DFT results

compound  space group  system  method  defect formation energy [eV]
trigonal BeZn2Se2Te  P3m1  neutral antisite zinc on the tellurium sublattice, supercell size: 24 atoms, reference: pure elements  r2SCAN  4.50